First-principles data

W5Ti3 (#155) by AM05 -> mean atomic volume 15.8 Å³ per atom